DFT results

The (100) surface of VNbO4 in Cmm2 (6.6 Å film) was studied in r²SCAN+SOC, where its density of states within about 0.2 eV of the Fermi energy equals 0.175 states/eV per atom, its maximum site-projected spin moment equals 1.499 Bohr magnetons and its maximum on-site orbital magnetic moment (absolute value) equals 0.025 Bohr magnetons.
a (001)-oriented orthorhombic TaRhP surface in Pnma (7.1 Å thin film) was studied in vdW-DF2, where its density of states within about 0.2 eV of the Fermi energy equals 0.808 states/eV per atom.
a (100)-oriented tetragonal AgSnBi surface in I4mm (5.0 Å thin film) was studied in LDA (remark: doubtful), where its density of states within about 0.2 eV of the Fermi energy equals 0.373 states/eV per atom.
A (100)-oriented film of Zr2Ge (thickness ~8 Å, Sb replacing the outermost Ge atoms) was studied in PBEsol, where its density of states within about 0.2 eV of the Fermi energy equals 1.126 states/eV per atom.
a (110)-oriented tetragonal MoCu surface in P4/mmm (3.6 Å thin film) was studied in r²SCAN+rVV10, where its density of states within about 0.2 eV of the Fermi energy equals 0.598 states/eV per atom.
Within HSE06, the (110) surface of HfNbTi3C5 in I4mm (8.8 Å film) is found to have a density of states within about 0.2 eV of the Fermi energy of 0.167 states/eV per atom.
Within PBEsol, a (110)-oriented orthorhombic Ni5As2 surface in Ibam (10.3 Å thin film) is found to have a density of states within about 0.2 eV of the Fermi energy of 0.717 states/eV per atom.
Within LDA, the (10-10) surface of ZrNi3Ge2 in P63/mmc (6.8 Å film) is found to have a density of states within about 0.2 eV of the Fermi energy of 0.657 states/eV per atom.
Within LDA, CrB-type manganese monoboride is found to have a density of states within about 0.2 eV of the Fermi energy of 0.697 states/eV per atom, a mean carrier speed at the Fermi energy of 2.573 10⁵ m/s, a spin polarization near the Fermi level of 24.49 % and a maximum site-projected spin moment of 1.655 Bohr magnetons.
Within r2SCAN, the (001) surface of NaReF6 in Fm-3m (8.4 Å film) is found to have a density of states within about 0.2 eV of the Fermi energy of 0.719 states/eV per atom, a spin polarization near the Fermi level of 100 % and a maximum site-projected spin moment of 1.093 Bohr magnetons.
a (110)-oriented tetragonal Sc2PdAu surface in P4/mmm (9.4 Å thin film) was studied in MS-PBEl (remark: doubtful), where its density of states within about 0.2 eV of the Fermi energy equals 0.779 states/eV per atom.
Ga4N3P in R3m was studied in r²SCAN+SOC, where its density of states within about 0.2 eV of the Fermi energy equals 0.049 states/eV per atom.